DFT results

Formula, Functional, Binding energy between the layers [meV Å⁻²], Interlayer distance [Å], Interface dipole (ID) [eV]
MoSTe/W0.25Mo0.75Te2 vdW heterojunction, r2SCAN+rVV10, 17.5, 3.94, -0.0474
In2Se3-tet on MgAl2Se4, r2SCAN+rVV10, 11.5, 3.57, 0.0391
phosphorene/MoTeSe vdW heterojunction, r2SCAN+rVV10, 19.3, 3.44, 0.0367
HfNBr/SnSe2 vdW heterojunction, r2SCAN+rVV10, 13.0, 3.57, -0.0560